Simulation summary

| Crystal | Space group | Case | Functional | Remark | Specific surface energy [J m⁻²] |
|---|---|---|---|---|---|
| Pt4B | R-3m | (0001) surface, 10.5 Å film | PBEsol | - | 1.48 |
| Te$_2$Zr (100) surface | C2/m, monoclinic | 9.5 Å film | HSE06 | doubtful: it includes the strain energy of another functional's geometry | 0.42 |
| CoNi$_4$Si$_{10}$ (100) surface | I4/m, tetragonal | 8.5 Å film | OFR2 | doubtful: it includes the strain energy of another functional's geometry | 1.76 |
| CoCs$_3$H$_6$ (110) surface | Fm-3m, cubic | 12.4 Å film | r²SCAN | - | 0.33 |
| FeCu8 | I4/mmm | (110) surface, 10.7 Å film | MACE-MPA-0 (machine-learned potential) | not the ground state | 1.34 |
| IrPdGe2 | Pmn21 | (100) surface, 10.9 Å film | optB88-vdW | doubtful: it includes the strain energy of another functional's geometry | 1.63 |
| BPt$_2$ (010) surface | Fddd, orthorhombic | 6.4 Å film | PET-MAD-S 1.6 (machine-learned potential) | - | 1.64 |
| C$_3$W$_4$ (11-20) surface | R-3m, rhombohedral | 7.5 Å film | PBEsol | - | 2.78 |
| Ba2Sr8Mg | C2/m | (001) surface, 8.7 Å film | HSE06 | doubtful: it includes the strain energy of another functional's geometry | 0.44 |
| Al$_2$In$_4$Sr$_3$ (010) surface | C2/m, monoclinic | 9.7 Å film | r²SCAN | - | 0.80 |
| Au$_2$MgScSi$_2$ (11-20) surface | P-6m2, hexagonal | 8.4 Å film | HSEsol+SOC | doubtful: it includes the strain energy of another functional's geometry | 1.59 |
| Au$_2$HfPd (001) surface | Pmmn, orthorhombic | 20.0 Å film | r²SCAN | - | 1.44 |
| Ag$_2$AuS$_2$ (101) surface | I4/mmm, tetragonal | 7.2 Å film | r²SCAN | - | 0.43 |
| Hf3Cu4Si2 | P-62m | (10-10) surface, 5.4 Å film | r²SCAN+SOC | doubtful: it includes the strain energy of another functional's geometry | 2.45 |
| Hf2TiNi | P4/mmm | (110) surface, 6.6 Å film | SG4 | doubtful: it includes the strain energy of another functional's geometry | 1.98 |
| Mg2Nb2O7 | C2/m | (010) surface, 8.7 Å film | vdW-DF-C09 | doubtful: it includes the strain energy of another functional's geometry | 0.93 |
| AgCu$_8$ (10-11) surface | R-3, rhombohedral | 11.3 Å film | PBEsol | - | 1.91 |
| Al$_2$C$_2$Ta$_3$Zr (11-20) surface | P3m1, trigonal | 7.8 Å film | PBEsol | - | 2.84 |
| BeCdSSe (11-20) surface | P3m1, trigonal | 13.3 Å film | PET-OMAD-S (machine-learned potential) | - | 0.00 |
| Ag$_4$Al$_3$ (11-20) surface | R3m, rhombohedral | 7.3 Å film | PET-OMAD-S (machine-learned potential) | - | 1.13 |
| AgCa$_2$ (100) surface | I4/mmm, tetragonal | 7.3 Å film | HSE06 | doubtful: it includes the strain energy of another functional's geometry | 0.67 |
| Cd$_2$HgSSe$_2$ (11-20) surface | P3m1, trigonal | 6.4 Å film | PBEsol | - | 0.33 |
| AuPt$_2$Sr$_6$ (11-20) surface | P-31m, trigonal | 7.4 Å film | PET-OMat-S (machine-learned potential) | - | 0.45 |
| Fe$_3$NiPt$_2$ (101) surface | P4/mmm, tetragonal | 10.3 Å film | HSE06 | doubtful: it includes the strain energy of another functional's geometry | 1.88 |